Compound	Symmetry	Functional	Result
Ca6SO2Cl6	P-31m	HISS	calculated energy gap 5.83 eV
BaMgAg2V2O8	P-3	r²SCAN+D3(BJ)	E_form -2.36 eV/atom